Calculated properties

DFT-PBEsol gives CaCuAl (P4/nmm) (remark: without LO-TO splitting) a highest-frequency Γ mode without LO–TO splitting of 299 1/cm.
PBE0 predicts that CoC$_{2}$N$_{2}$S$_{2}$ (C2/m, No. 12) (at 0.5 GPa) (remark: doubtful: the run may have ended in a false, metastable or unconverged electronic or spin state) has a net magnetization of 0.14 μ_B/atom.
rev-vdW-DF2 predicts that Cl (Fmmm, No. 69) (at 2 GPa) has a lowest zone-centre optic mode frequency (negative when imaginary) of -49.04 1/cm.
DFT-r2SCAN predicts that Al$_{4}$CuRu (P3m1, No. 156) has a volume of 14.6 Å³/atom.
DFT-PBEsol gives TaRhAgCu (F-43m) a volume of 14.8 Å³/atom.
DFT-PBEsol predicts that Ni$_{2}$LaMgSi$_{2}$ (P$\bar{3}$m1, No. 164) has a D(E) averaged from about 0.2 eV below to about 0.2 eV above E$_{F}$ of 0.635 states/eV per atom, a polycrystalline shear modulus in the Voigt-Reuss-Hill approximation of 61.17 GPa, a VRH-averaged elastic modulus E of 154.9 GPa, an elastic modulus C$_{11}$ of 212.3 GPa, an elastic modulus C$_{12}$ of 68.44 GPa and an elastic modulus C$_{13}$ of 64.43 GPa.
DFT-PBEsol predicts that Pd$_{3}$Pt$_{5}$ (R$\bar{3}$m, No. 166) has a K$_{0}$ of 259 GPa.
DFT-r2SCAN gives MnRh2Ga (Fm-3m) an a-axis lattice constant of 6.020 Å, a calculated density of 10.06 g/cm³ and a mean nearest-neighbour (NN) spacing of 2.607 Å.
mBEEF gives InZr$_{5}$ (P$\bar{6}$2m, No. 189) a D(E) averaged from about 0.2 eV below to about 0.2 eV above E$_{F}$ of 0.795 states/eV per atom.
DFT-PBEsol predicts that CuPd$_{2}$Zn (Fm$\bar{3}$m, No. 225) (-1.6% biaxial strain in the (110) plane) has a D(E) averaged from about 0.2 eV below to about 0.2 eV above E$_{F}$ of 0.171 states/eV per atom, a Fermi velocity averaged over the Fermi surface of 9.623 10⁵ m/s, an energy relative to the unstrained structure of 7.138 meV per atom and a direction-averaged in-plane stress σ$_{ip}$ (positive for tension) of -5.556 GPa.
PBEsol+DMFT gives IrCoHf$_{2}$Zr$_{2}$Si$_{4}$ (C222, No. 21) (on the lattice of Zr2Ta2CoIrSi4) a largest screened d-shell local moment in the paramagnetic phase of 0.441 Bohr magnetons, a largest instantaneous d-electron local moment of 1.466 Bohr magnetons and a mass enhancement factor of 1.240.
DFT-r2SCAN gives La6LuScO2 (Fm-3m) (-0.5% biaxial strain in the (001) plane) a calculated density of 6.648 g/cm³, a mean nearest-neighbour (NN) spacing of 2.777 Å, a shortest Lu–X distance (X in the first shell) of 3.621 Å, a longest Lu bond length in the first coordination shell of 3.638 Å and a perpendicular strain ε$_{⊥}$ along the (001) normal of 0.454 %.
SevenNet-l3i5 (machine-learned potential) gives GaAg$_{3}$Mg$_{4}$ (P4/mmm, No. 123) a K$_{0}$ of 57 GPa.
DFT-r2SCAN gives EuB$_{2}$ (I4/mmm, No. 139) (remark: not the ground state) a calculated bandgap of 0.00 eV.
DFT-HSE06 gives ZnSnP2 (P-4m2) (+1.6% biaxial strain in the (001) plane) a calculated smallest valence-to-conduction band gap at the same k-point of 1.256 eV. When unstrained ZnSnP2 (I-42d) is measured, the band gap is 1.66 eV (298 K, direct).
WC predicts that Cd$_{2}$ZnSe$_{3}$ (P3m1, No. 156) has a volume of 26.5 Å³/atom.